the reaction Ru(cymene)(tmm)* → Ru(cyclo[C(C(CH3)2)CHCHC(CH3)CHCH])(tmm)* + H* on Ru(0001) precovered with 7.5 CO per nm², 1.59 nm² cell, cymene: p-cymene, tmm: trimethylenemethane; harmonic transition-state theory on r²SCAN+rVV10//rev-vdW-DF2 (remark: the same calculation in rev-vdW-DF2 missed its lab check on clean surfaces' barriers; the barrier may be far too high, as the path may not begin at the reactant's lowest pose; may be too fast, as any rise to the separated fragments isn't counted); 200 °C forward rate constant, log10(k/s⁻¹): 5.6; 300 °C forward rate constant, log10(k/s⁻¹): 6.8; 400 °C forward rate constant, log10(k/s⁻¹): 7.7
the reaction Ir(C2H4)2(Cp)* → Ir(cyclo[CCHCHCHCH])(C2H4)2* + H* on Ir(111) precovered with 1.9 (Cp) per nm², 1.61 nm² cell; harmonic transition-state theory on optB88-vdW//rev-vdW-DF2 (remark: the same calculation in rev-vdW-DF2 missed its lab check on clean surfaces' barriers; the layer has a lower arrangement that the search missed; the barrier may be too high, as the path starts above the reactants' lowest state; may be too fast, as any rise to the separated fragments isn't counted); 200 °C forward rate constant, log10(k/s⁻¹): 7.9; 300 °C forward rate constant, log10(k/s⁻¹): 8.7; 400 °C forward rate constant, log10(k/s⁻¹): 9.2
reaction CH₃CH₂OH* → CH₂CH₂OH* + H* on Mo(110) with 1.1 toluene per nm² preadsorbed, 1.75 nm² cell; harmonic transition-state theory on RPBE//rev-vdW-DF2; 200 °C forward rate constant, log10(k/s⁻¹): 2.9; 300 °C forward rate constant, log10(k/s⁻¹): 4.5; 400 °C forward rate constant, log10(k/s⁻¹): 5.6; log10(k_rev/s⁻¹) at 300 °C, per site at unit coverages: 2.9
the reaction Rh(MeCp)(chd)* → Rh(cyclo[C(CH2)CHCHCHCH])(chd)* + H* on Rh(211), chd: 1,3-cyclohexadiene; harmonic transition-state theory on optB88-vdW//rev-vdW-DF2 (remark: the same calculation in rev-vdW-DF2 missed its lab check on barriers; an adsorbate's ring lies on the surface, and has nearly left its metal); 200 °C forward rate constant, log10(k/s⁻¹): 8.1; 300 °C forward rate constant, log10(k/s⁻¹): 8.9; 400 °C forward rate constant, log10(k/s⁻¹): 9.5